DFT results

Calculations on monoclinic S₅Se₃W₄ [Cm, no. 8] (Cm order with 40% unlike pairs) with PBE+D3(BJ) yield an energy per atom referenced to the Cm-ordered phase with 35% unlike pairs of -3.331 meV per atom.